crystal & symmetry & theory & calculated minimum vertical gap between the valence and conduction bands [eV] \\
\hline
cubic Ba₃La₂Si₃O₁₂ & Ia3̄d & HSE06 hybrid DFT & 3.86 \\
anti-Ruddlesden-Popper Sr₄P₂O & I4/mmm & HSE06 hybrid DFT & 1.99 \\